Simulation summary

Q: What does transition-state theory on rev-vdW-DF2//r²SCAN+rVV10 give for (1-ethyl-1,4-cyclohexadiene)(ethylbenzene)ruthenium adsorbed on a full inhibitor layer of acetic acid (bound by AcOH + OH* → C2H3O2* + H2O; 0.7 per nm²) on methylated a-SiO2 slab modeling SiOCH, bearing 2.8 Si-CH3 groups and 1.4 OH groups per nm² (1.45 nm² supercell) (remark: not checked against measurements; crowded by its periodic images; one patch of a glass that a learned potential made; the slab may have a lower form; with estimated vibrations)?
A: The log10 of the rate constant of molecular desorption in s⁻¹ (150 °C) is 11.7.

Task: estimate the transition-state theory on r²SCAN+rVV10 result for tricarbonyl(trimethylenemethane)ruthenium adsorbed on a full inhibitor layer of 3-hexyne (bound by hexyne → C6H9* + ½ H2; 2.8 per nm²) on clean TiN(100) (1.78 nm² supercell) (remark: not checked against measurements; its electronic state is in doubt; with estimated vibrations).
Answer: log10 of the rate constant of molecular desorption in s⁻¹ (150 °C) 12.1